First-principles data

* La2Ag5Cl12 (P-1): r²SCAN+rVV10 average volume per atom 24.3 A^3/atom